Relaxed structures from a DFT study of W on Si's site at the perfect screw dislocation in Si (Fd-3m)

They can include metastable forms and reference structures, such as a clean host or a free molecule. Learned potentials proposed many of the starting structures, and made any amorphous part.

The defect in the dipole's cell (Si575W), relaxed in r2SCAN:
576
Lattice="20.3435 -18.8596 1.9249 19.8426 18.8596 -1.9245 0 0 15.3992" pbc="T T T"
Si 28.899 9.831 -0.972
Si 26.661 9.099 -0.76
Si 13.283 8.969 -0.68
Si 24.465 5.923 -0.569
Si 13.283 6.612 -0.621
Si 15.504 9.774 -0.55
Si 22.203 9.838 -0.551
Si 24.411 13.013 -0.586
Si 17.775 5.876 -0.464
Si 19.995 6.68 -0.462
Si 19.979 9.037 -0.501
Si 15.497 12.133 -0.514
Si 22.19 12.199 -0.493
Si 17.717 12.933 -0.446
Si 17.811 3.521 -0.324
Si 17.689 15.289 -0.313
Si 19.903 16.101 -0.295
Si 15.755 0.368 -0.023
Si 22.446 0.418 0.024
Si 39.04 0.381 0.008
Si 19.836 18.453 -0.048
Si 13.586 -0.447 0.052
Si 5.591 0.44 0.079
Si 28.688 0.653 0.226
Si 13.513 -2.804 0.361
Si 5.485 2.784 0.359
Si 34.523 3.484 0.375
Si 24.644 -3.502 0.46
Si 32.302 2.675 0.494
Si 11.326 -3.693 0.641
Si 7.72 3.505 0.612
Si 11.314 -6.01 0.713
Si 7.712 5.88 0.712
Si 30.043 6.709 0.819
Si 29.139 -9.032 0.929
Si 29.127 -6.664 0.862
Si 30.04 9.059 0.904
Si 9.06 -6.673 1.033
Si 26.73 -2.458 1.019
Si 9.923 9.017 0.986
Si 27.797 6.07 1.122
Si 9.927 6.652 1.058
Si 31.339 -5.885 1.205
Si 27.764 3.775 1.175
Si 12.157 9.765 1.202
Si 25.55 9.856 1.219
Si 31.315 -3.506 1.307
Si 14.415 5.848 1.35
Si 25.546 12.22 1.289
Si 6.762 -2.662 1.374
Si 25.72 2.607 1.366
Si 12.213 2.681 1.354
Si 16.639 6.646 1.435
Si 23.346 6.69 1.371
Si 16.627 9.003 1.39
Si 23.329 9.052 1.354
Si 18.849 9.804 1.424
Si 14.37 12.918 1.399
Si 4.542 -3.484 1.494
Si 33.552 -2.788 1.542
Si 14.436 3.489 1.493
Si 21.123 5.896 1.465
Si 18.835 12.161 1.472
Si 21.055 12.964 1.456
Si 10.293 -0.544 1.604
W 26.258 0.089 1.595
Si 18.943 2.734 1.63
Si 21.159 3.538 1.593
Si 21.022 15.319 1.6
Si 33.416 -0.444 1.82
Si 2.186 0.413 1.904
Si 12.415 0.358 1.885
Si 19.029 0.384 1.902
Si 35.658 0.36 1.913
Si 16.813 -0.425 1.955
Si 6.675 -0.338 2.027
Si 23.76 -0.344 1.958
Si 19.148 -16.126 2.175
Si 21.361 -15.312 2.199
Si 21.297 -3.544 2.236
Si 16.846 -2.777 2.192
Si 21.341 -12.958 2.333
Si 19.093 -6.7 2.347
Si 14.632 -3.577 2.292
Si 23.494 -2.702 2.309
Si 35.641 2.704 2.254
Si 4.358 3.568 2.286
Si 16.882 -12.216 2.366
Si 23.561 -12.161 2.413
Si 16.877 -9.858 2.421
Si 19.098 -9.057 2.385
Si 14.642 -5.931 2.42
Si 21.311 -5.897 2.368
Si 14.659 -13.014 2.45
Si 23.559 -9.806 2.451
Si 25.782 -6.659 2.545
Si 10.158 -2.768 2.509
Si 31.157 3.502 2.534
Si 12.428 -9.068 2.613
Si 25.779 -9.008 2.598
Si 12.428 -6.724 2.625
Si 28.082 -3.621 2.715
Si 28.536 0.633 2.658
Si 8.816 2.868 2.66
Si 31.159 5.865 2.671
Si 28.032 -5.954 2.768
Si 8.712 0.562 2.933
Si 28.898 9.836 2.884
Si 7.937 -5.861 3.026
Si 28.908 2.911 3.003
Si 32.497 -6.741 3.122
Si 7.947 -3.493 3.149
Si 11.062 5.85 3.053
Si 26.676 6.719 3.114
Si 26.667 9.077 3.121
Si 11.067 3.484 3.186
Si 13.287 6.637 3.235
Si 13.275 9 3.176
Si 30.233 -2.778 3.275
Si 24.541 3.456 3.305
Si 24.484 5.848 3.255
Si 19.975 9.029 3.345
Si 15.502 9.783 3.3
Si 22.198 9.829 3.292
Si 15.489 12.14 3.335
Si 24.407 13.002 3.253
Si 17.767 5.869 3.381
Si 19.989 6.671 3.378
Si 22.187 12.19 3.353
Si 17.71 12.941 3.405
Si 34.694 -3.585 3.452
Si 3.389 -2.718 3.477
Si 15.578 2.702 3.473
Si 22.303 2.735 3.516
Si 17.798 3.511 3.513
Si 17.681 15.298 3.54
Si 36.909 -2.784 3.551
Si 19.895 16.105 3.559
Si 26.536 -0.802 3.79
Si 3.235 -0.378 3.818
Si 20.18 -0.412 3.828
Si 36.849 -0.43 3.778
Si 15.626 0.36 3.826
Si 22.402 0.38 3.757
Si 32.345 0.353 3.838
Si 39.062 0.381 3.83
Si 19.817 18.456 3.825
Si 13.396 -0.452 3.931
Si 5.403 0.434 3.899
Si 22.489 -16.098 4.098
Si 18.019 -15.35 4.132
Si 17.959 -3.567 4.135
Si 20.17 -2.759 4.117
Si 30.157 -0.52 4.084
Si 13.497 -2.797 4.209
Si 5.472 2.792 4.212
Si 34.502 3.481 4.239
Si 17.999 -12.993 4.272
Si 24.685 -12.94 4.342
Si 20.22 -12.19 4.267
Si 20.213 -9.834 4.313
Si 15.761 -6.721 4.333
Si 22.427 -6.685 4.317
Si 17.978 -5.922 4.263
Si 24.633 -3.551 4.281
Si 13.543 -12.23 4.421
Si 15.762 -9.077 4.362
Si 22.436 -9.039 4.363
Si 24.652 -5.902 4.43
Si 32.273 2.684 4.374
Si 26.91 -12.163 4.519
Si 13.544 -9.878 4.492
Si 26.91 -9.811 4.541
Si 11.27 -5.893 4.549
Si 11.263 -3.519 4.456
Si 7.659 3.68 4.502
Si 26.925 -2.94 4.573
Si 7.672 5.998 4.583
Si 30.02 6.653 4.663
Si 30.02 9.018 4.748
Si 29.146 -9.079 4.803
Si 29.156 -6.732 4.757
Si 9.053 -6.661 4.892
Si 9.927 6.653 4.915
Si 9.935 9.006 4.859
Si 31.397 -6.025 5.044
Si 27.804 5.877 4.994
Si 31.415 -3.703 5.123
Si 27.818 3.498 5.068
Si 12.16 9.774 5.085
Si 25.535 9.873 5.063
Si 25.531 12.227 5.14
Si 6.771 -2.694 5.195
Si 12.221 2.656 5.233
Si 14.413 5.837 5.198
Si 23.346 6.662 5.188
Si 16.625 9.002 5.239
Si 23.328 9.034 5.186
Si 4.547 -3.501 5.332
Si 25.603 2.713 5.282
Si 14.443 3.473 5.345
Si 21.119 5.889 5.301
Si 16.638 6.641 5.284
Si 18.85 9.804 5.271
Si 18.836 12.162 5.319
Si 14.377 12.916 5.262
Si 21.059 12.968 5.302
Si 33.59 -2.809 5.39
Si 21.155 3.531 5.418
Si 21.03 15.326 5.446
Si 8.693 0.531 5.457
Si 18.935 2.73 5.463
Si 25.652 0.36 5.638
Si 6.571 -0.372 5.733
Si 16.811 -0.432 5.746
Si 33.585 -0.446 5.654
Si 19.014 0.378 5.699
Si 35.77 0.36 5.746
Si 23.429 -0.406 5.768
Si 2.184 0.412 5.802
Si 12.312 0.329 5.878
Si 19.155 -16.129 6.019
Si 21.369 -15.321 6.045
Si 16.83 -2.782 6.03
Si 14.619 -3.59 6.136
Si 21.29 -3.546 6.076
Si 23.508 -2.744 6.142
Si 35.662 2.701 6.093
Si 4.354 3.567 6.143
Si 21.347 -12.966 6.181
Si 16.876 -12.217 6.22
Si 19.095 -9.058 6.238
Si 19.089 -6.702 6.2
Si 21.309 -5.901 6.217
Si 14.652 -13.018 6.312
Si 23.567 -12.169 6.265
Si 16.874 -9.859 6.274
Si 23.559 -9.815 6.303
Si 14.634 -5.945 6.26
Si 12.408 -9.085 6.435
Si 25.787 -9.044 6.446
Si 12.41 -6.727 6.426
Si 25.781 -6.689 6.398
Si 8.827 2.753 6.369
Si 31.115 3.489 6.413
Si 10.168 -2.878 6.503
Si 31.132 5.857 6.534
Si 28.022 -5.966 6.634
Si 28.051 -3.628 6.574
Si 30.306 -0.581 6.635
Si 28.892 9.818 6.727
Si 10.277 -0.574 6.783
Si 7.919 -5.859 6.884
Si 11.045 5.849 6.91
Si 26.657 6.724 6.917
Si 26.658 9.074 6.94
Si 32.5 -6.73 7.029
Si 7.917 -3.494 7.028
Si 30.271 -2.887 6.969
Si 28.906 2.759 7.028
Si 11.037 3.479 7.017
Si 13.282 8.969 7.029
Si 24.451 5.898 7.114
Si 13.284 6.612 7.085
Si 22.205 9.827 7.131
Si 24.41 13.012 7.11
Si 24.469 3.535 7.209
Si 17.775 5.873 7.228
Si 19.997 6.673 7.223
Si 19.98 9.032 7.191
Si 15.503 9.774 7.154
Si 15.494 12.133 7.192
Si 22.191 12.191 7.198
Si 34.7 -3.589 7.315
Si 3.406 -2.719 7.319
Si 15.597 2.708 7.329
Si 17.714 12.934 7.257
Si 36.908 -2.782 7.415
Si 22.25 2.755 7.373
Si 17.812 3.518 7.362
Si 17.684 15.29 7.393
Si 19.899 16.103 7.407
Si 32.352 0.318 7.548
Si 22.267 0.404 7.633
Si 19.83 18.456 7.647
Si 3.362 -0.376 7.676
Si 13.587 -0.448 7.745
Si 20.071 -0.411 7.681
Si 26.666 -0.412 7.668
Si 36.834 -0.431 7.664
Si 15.757 0.365 7.662
Si 39.034 0.383 7.698
Si 5.591 0.44 7.78
Si 22.483 -16.095 7.959
Si 18.031 -15.344 7.976
Si 17.943 -3.567 7.977
Si 20.153 -2.76 7.958
Si 28.76 0.542 7.961
Si 18.007 -12.989 8.118
Si 20.226 -12.185 8.113
Si 17.964 -5.923 8.112
Si 24.639 -3.523 8.129
Si 13.511 -2.807 8.06
Si 5.486 2.784 8.061
Si 34.515 3.47 8.075
Si 24.687 -12.938 8.203
Si 20.219 -9.83 8.161
Si 15.75 -9.081 8.212
Si 22.44 -9.029 8.211
Si 15.745 -6.724 8.183
Si 22.433 -6.674 8.166
Si 32.294 2.648 8.189
Si 13.522 -12.227 8.275
Si 13.523 -9.863 8.34
Si 24.656 -5.88 8.273
Si 11.324 -3.697 8.341
Si 26.857 -2.715 8.314
Si 7.721 3.506 8.315
Si 26.904 -12.141 8.42
Si 26.907 -9.793 8.424
Si 11.31 -6.016 8.412
Si 7.713 5.88 8.419
Si 30.016 6.679 8.523
Si 29.154 -6.716 8.616
Si 30.023 9.037 8.604
Si 29.149 -9.068 8.664
Si 9.057 -6.682 8.732
Si 9.918 9.027 8.726
Si 27.764 6.013 8.832
Si 9.924 6.657 8.78
Si 31.357 -5.905 8.911
Si 27.751 3.693 8.892
Si 12.157 9.768 8.914
Si 25.547 9.857 8.911
Si 31.352 -3.526 9.014
Si 23.325 9.057 9.042
Si 25.545 12.22 8.984
Si 6.762 -2.663 9.073
Si 12.22 2.678 9.057
Si 14.42 5.846 9.052
Si 16.646 6.642 9.135
Si 23.333 6.697 9.053
Si 16.63 9 9.091
Si 18.853 9.801 9.122
Si 14.367 12.917 9.109
Si 4.54 -3.485 9.192
Si 33.577 -2.8 9.246
Si 25.567 2.796 9.158
Si 14.443 3.486 9.194
Si 21.113 5.901 9.16
Si 18.836 12.158 9.171
Si 21.056 12.96 9.151
Si 10.301 -0.544 9.306
Si 18.927 2.735 9.327
Si 21.139 3.545 9.288
Si 21.022 15.317 9.299
Si 25.471 0.441 9.447
Si 33.446 -0.454 9.5
Si 23.322 -0.391 9.608
Si 2.182 0.416 9.601
Si 12.427 0.355 9.587
Si 18.991 0.385 9.604
Si 35.675 0.361 9.602
Si 16.788 -0.429 9.656
Si 6.676 -0.339 9.726
Si 19.149 -16.124 9.873
Si 21.362 -15.309 9.899
Si 21.271 -3.545 9.921
Si 16.84 -2.782 9.892
Si 21.344 -12.954 10.033
Si 19.086 -6.703 10.045
Si 14.626 -3.585 9.992
Si 23.477 -2.729 9.975
Si 35.647 2.706 9.951
Si 4.359 3.574 9.986
Si 16.878 -12.221 10.066
Si 23.563 -12.153 10.114
Si 16.873 -9.862 10.121
Si 19.094 -9.059 10.085
Si 14.635 -5.94 10.12
Si 21.303 -5.898 10.063
Si 14.653 -13.025 10.15
Si 23.563 -9.795 10.153
Si 25.785 -6.633 10.247
Si 10.161 -2.769 10.209
Si 31.153 3.49 10.23
Si 12.416 -9.084 10.312
Si 25.782 -8.988 10.3
Si 12.42 -6.736 10.325
Si 28.034 -3.5 10.355
Si 8.82 2.866 10.36
Si 31.153 5.856 10.372
Si 28.019 -5.865 10.454
Si 28.796 0.574 10.467
Si 8.715 0.56 10.631
Si 28.897 9.841 10.583
Si 7.936 -5.862 10.724
Si 28.902 2.882 10.733
Si 32.492 -6.738 10.843
Si 7.949 -3.493 10.847
Si 11.066 5.844 10.758
Si 26.662 6.739 10.811
Si 26.664 9.092 10.816
Si 11.071 3.479 10.889
Si 13.29 6.636 10.937
Si 13.279 9 10.881
Si 24.407 13.004 10.949
Si 30.236 -2.761 10.954
Si 24.444 5.945 10.982
Si 19.977 9.029 11.045
Si 15.507 9.781 11.002
Si 22.199 9.831 10.989
Si 15.491 12.139 11.04
Si 22.188 12.19 11.049
Si 24.454 3.593 11.079
Si 17.77 5.867 11.084
Si 19.991 6.671 11.084
Si 17.712 12.94 11.107
Si 34.685 -3.587 11.173
Si 3.388 -2.717 11.175
Si 15.584 2.7 11.178
Si 22.253 2.773 11.239
Si 17.803 3.51 11.224
Si 17.681 15.297 11.244
Si 36.903 -2.784 11.262
Si 26.746 -0.348 11.274
Si 19.895 16.103 11.26
Si 3.232 -0.377 11.515
Si 36.853 -0.43 11.48
Si 15.637 0.359 11.544
Si 22.294 0.424 11.523
Si 39.065 0.383 11.53
Si 19.816 18.455 11.526
Si 13.406 -0.454 11.639
Si 20.109 -0.401 11.559
Si 5.402 0.436 11.596
Si 32.475 0.362 11.55
Si 22.49 -16.094 11.797
Si 18.024 -15.346 11.831
Si 17.961 -3.565 11.836
Si 20.174 -2.752 11.822
Si 30.349 -0.529 11.837
Si 13.501 -2.798 11.912
Si 5.472 2.793 11.91
Si 34.516 3.494 11.936
Si 18.004 -12.988 11.971
Si 24.688 -12.931 12.042
Si 20.225 -12.18 11.967
Si 20.22 -9.822 12.012
Si 15.759 -6.721 12.033
Si 22.436 -6.658 12.014
Si 17.978 -5.921 11.964
Si 24.62 -3.483 11.965
Si 13.54 -12.236 12.12
Si 15.76 -9.079 12.061
Si 22.442 -9.017 12.061
Si 24.656 -5.846 12.122
Si 26.82 -2.627 12.096
Si 32.294 2.691 12.067
Si 26.911 -12.148 12.22
Si 13.541 -9.882 12.191
Si 26.909 -9.791 12.243
Si 11.271 -5.892 12.249
Si 11.266 -3.518 12.156
Si 7.66 3.682 12.198
Si 7.672 6.001 12.278
Si 30.028 6.672 12.361
Si 30.026 9.033 12.447
Si 29.119 -8.996 12.516
Si 29.105 -6.609 12.484
Si 9.927 9.027 12.541
Si 9.054 -6.657 12.591
Si 9.924 6.667 12.605
Si 27.805 5.929 12.687
Si 31.376 -5.998 12.755
Si 31.351 -3.678 12.849
Si 27.812 3.565 12.757
Si 12.154 9.784 12.782
Si 25.533 9.887 12.762
Si 25.531 12.238 12.838
Si 6.772 -2.693 12.892
Si 12.225 2.65 12.933
Si 14.417 5.834 12.898
Si 23.331 6.708 12.926
Si 16.63 9 12.939
Si 23.321 9.066 12.902
Si 4.548 -3.499 13.029
Si 25.587 2.845 13.008
Si 14.447 3.471 13.048
Si 21.115 5.903 13.019
Si 16.641 6.64 12.987
Si 18.854 9.803 12.972
Si 18.841 12.161 13.018
Si 14.37 12.919 12.963
Si 21.063 12.966 13.002
Si 33.554 -2.804 13.105
Si 25.632 0.499 13.136
Si 21.034 15.324 13.145
Si 8.693 0.531 13.153
Si 18.938 2.735 13.185
Si 21.151 3.547 13.159
Si 6.57 -0.371 13.43
Si 33.634 -0.445 13.391
Si 16.827 -0.426 13.477
Si 23.457 -0.368 13.46
Si 2.184 0.412 13.502
Si 19.033 0.387 13.462
Si 35.805 0.364 13.465
Si 12.314 0.326 13.581
Si 19.159 -16.125 13.718
Si 21.372 -15.315 13.744
Si 16.843 -2.777 13.738
Si 14.629 -3.584 13.838
Si 21.306 -3.524 13.787
Si 35.667 2.707 13.794
Si 4.355 3.57 13.84
Si 21.353 -12.957 13.88
Si 16.884 -12.208 13.919
Si 19.102 -9.046 13.937
Si 19.1 -6.689 13.9
Si 21.321 -5.882 13.919
Si 23.525 -2.705 13.851
Si 14.662 -13.007 14.01
Si 23.573 -12.152 13.963
Si 16.881 -9.849 13.973
Si 23.566 -9.793 14.002
Si 14.64 -5.939 13.961
Si 12.414 -9.076 14.133
Si 25.793 -9.006 14.143
Si 12.416 -6.72 14.126
Si 25.778 -6.638 14.091
Si 8.826 2.753 14.065
Si 31.133 3.502 14.103
Si 10.169 -2.877 14.202
Si 31.144 5.873 14.228
Si 27.947 -5.729 14.337
Si 27.856 -3.247 14.308
Si 30.323 -0.519 14.373
Si 10.275 -0.572 14.481
Si 7.92 -5.854 14.583
Si 11.046 5.846 14.594
Si 26.663 6.758 14.619
Si 32.489 -6.718 14.729
Si 7.919 -3.49 14.726
Si 30.187 -2.818 14.689
Si 28.908 2.853 14.701
Si 11.036 3.478 14.708
Si 26.904 -0.621 14.811
Si 34.684 -3.585 15.019
Si 3.409 -2.72 15.018
Si 15.597 2.709 15.034
Si 24.506 3.569 14.975
Si 36.899 -2.782 15.116
Si 22.297 2.759 15.093
Si 32.373 0.355 15.259
Si 3.363 -0.377 15.375
Si 20.195 -0.392 15.42
Si 36.842 -0.433 15.384
Si 22.483 -16.094 15.658
Si 18.036 -15.339 15.676
Si 17.966 -3.553 15.683
Si 20.184 -2.745 15.677
Si 18.012 -12.984 15.817
Si 20.23 -12.18 15.812
Si 17.978 -5.911 15.814
Si 24.688 -12.934 15.899
Si 20.223 -9.824 15.86
Si 15.759 -9.071 15.912
Si 22.444 -9.02 15.911
Si 15.756 -6.713 15.884
Si 22.439 -6.663 15.87
Si 13.532 -12.215 15.972
Si 13.531 -9.851 16.038
Si 24.66 -5.859 15.978
Si 26.905 -12.135 16.114
Si 26.907 -9.784 16.112
